Q: What does rVV10 give for KRb3AuBr2Cl (Pm) (remark: doubtful: it includes the strain energy of another functional's geometry)?
A: The ΔE$_{mix}$ vs. P2/m Rb$_{4}$AuBr$_{2}$Cl and P2/m K$_{4}$AuBr$_{2}$Cl is 4.301 meV per atom.